crystal; case; functional; remark; result
isolated neutral V–Br atom pair; lowest-energy electronic solution found, vs. two non-interacting atoms; scalar-relativistic PBE0; not checked against measurements; interaction energy at a separation of 2 Å -2.670 eV
isolated neutral Xe–Os atom pair; lowest-energy electronic solution found, vs. two non-interacting atoms; scalar-relativistic Hartree-Fock; "not checked against measurements; lacks spin-orbit coupling, which matters here"; "interaction energy at a separation of 2 Å 7.631 eV; interaction energy at a separation of 2.2 Å 4.038 eV; interaction energy at a separation of 2.4 Å 2.346 eV; interaction energy at a separation of 2.6 Å 1.517 eV; interaction energy at a separation of 2.8 Å 1.049 eV; interaction energy at a separation of 3 Å 0.727 eV"